* boron–magnesium neutral-atom pair in isolation, lowest electronic state found, head-on collision, vs. center-of-mass energy: scalar-relativistic CCSD(T) (remark: not checked against measurements) minimum internuclear distance at a collision energy of 1000 eV 0.2474 angstrom, minimum internuclear distance at a collision energy of 3000 eV 0.133 angstrom
* hafnium–tantalum neutral-atom pair in isolation, lowest electronic state found, head-on collision, vs. center-of-mass energy: scalar-relativistic Hartree-Fock (remark: not checked against measurements) minimum internuclear distance at a collision energy of 300 eV 0.973 angstrom, minimum internuclear distance at a collision energy of 1000 eV 0.749 angstrom, minimum internuclear distance at a collision energy of 3000 eV 0.572 angstrom
* germanium–krypton neutral-atom pair in isolation, lowest electronic state found, head-on collision, vs. center-of-mass energy: scalar-relativistic CCSD(T) (remark: not checked against measurements) minimum internuclear distance at a collision energy of 1000 eV 0.610 angstrom, minimum internuclear distance at a collision energy of 3000 eV 0.4234 angstrom
* argon–germanium neutral-atom pair in isolation, lowest electronic state found, head-on collision, vs. center-of-mass energy: scalar-relativistic ωB97M-V (remark: not checked against measurements) minimum internuclear distance at a collision energy of 1 eV 2.176 angstrom, minimum internuclear distance at a collision energy of 3 eV 1.897 angstrom, minimum internuclear distance at a collision energy of 10 eV 1.583 angstrom, minimum internuclear distance at a collision energy of 30 eV 1.305 angstrom, minimum internuclear distance at a collision energy of 100 eV 1.002 angstrom, minimum internuclear distance at a collision energy of 300 eV 0.736 angstrom
* strontium–bismuth neutral-atom pair in isolation, lowest electronic state found, head-on collision, vs. center-of-mass energy: scalar-relativistic MP2 (remark: not checked against measurements) minimum internuclear distance at a collision energy of 300 eV 0.998 angstrom, minimum internuclear distance at a collision energy of 1000 eV 0.739 angstrom, minimum internuclear distance at a collision energy of 3000 eV 0.534 angstrom
* palladium–osmium neutral-atom pair in isolation, lowest electronic state found, head-on collision, vs. center-of-mass energy: scalar-relativistic CCSD(T) (remark: not checked against measurements; lacks spin-orbit coupling, which matters here) minimum internuclear distance at a collision energy of 30 eV 1.434 angstrom, minimum internuclear distance at a collision energy of 100 eV 1.186 angstrom
* yttrium–lanthanum neutral-atom pair in isolation, lowest electronic state found, head-on collision, vs. center-of-mass energy: scalar-relativistic LDA (remark: not checked against measurements) minimum internuclear distance at a collision energy of 1 eV 2.013 angstrom, minimum internuclear distance at a collision energy of 3 eV 1.932 angstrom, minimum internuclear distance at a collision energy of 10 eV 1.764 angstrom, minimum internuclear distance at a collision energy of 30 eV 1.531 angstrom, minimum internuclear distance at a collision energy of 100 eV 1.240 angstrom, minimum internuclear distance at a collision energy of 300 eV 0.964 angstrom
* tantalum–platinum neutral-atom pair in isolation, lowest electronic state found, head-on collision, vs. center-of-mass energy: scalar-relativistic Hartree-Fock (remark: not checked against measurements; lacks spin-orbit coupling, which matters here) minimum internuclear distance at a collision energy of 1 eV 1.946 angstrom, minimum internuclear distance at a collision energy of 3 eV 1.846 angstrom, minimum internuclear distance at a collision energy of 10 eV 1.674 angstrom, minimum internuclear distance at a collision energy of 30 eV 1.467 angstrom, minimum internuclear distance at a collision energy of 100 eV 1.220 angstrom
* nickel–ruthenium neutral-atom pair in isolation, lowest electronic state found, head-on collision, vs. center-of-mass energy: scalar-relativistic CCSD(T) (remark: not checked against measurements; less sure, as one determinant describes the pair poorly) minimum internuclear distance at a collision energy of 30 eV 1.253 angstrom, minimum internuclear distance at a collision energy of 100 eV 1.020 angstrom, minimum internuclear distance at a collision energy of 300 eV 0.807 angstrom
* iridium–lead neutral-atom pair in isolation, lowest electronic state found, head-on collision, vs. center-of-mass energy: scalar-relativistic r2SCAN (remark: not checked against measurements; lacks spin-orbit coupling, which matters here) minimum internuclear distance at a collision energy of 1 eV 1.969 angstrom, minimum internuclear distance at a collision energy of 3 eV 1.907 angstrom, minimum internuclear distance at a collision energy of 10 eV 1.767 angstrom, minimum internuclear distance at a collision energy of 30 eV 1.563 angstrom, minimum internuclear distance at a collision energy of 100 eV 1.301 angstrom
* yttrium–hafnium neutral-atom pair in isolation, lowest electronic state found, head-on collision, vs. center-of-mass energy: scalar-relativistic r2SCAN (remark: not checked against measurements; lacks spin-orbit coupling, which matters here) minimum internuclear distance at a collision energy of 1 eV 1.983 angstrom, minimum internuclear distance at a collision energy of 3 eV 1.872 angstrom, minimum internuclear distance at a collision energy of 10 eV 1.678 angstrom, minimum internuclear distance at a collision energy of 30 eV 1.450 angstrom, minimum internuclear distance at a collision energy of 100 eV 1.174 angstrom
* arsenic–lanthanum neutral-atom pair in isolation, lowest electronic state found, head-on collision, vs. center-of-mass energy: scalar-relativistic ωB97M-V (remark: not checked against measurements) minimum internuclear distance at a collision energy of 1000 eV 0.675 angstrom, minimum internuclear distance at a collision energy of 3000 eV 0.4762 angstrom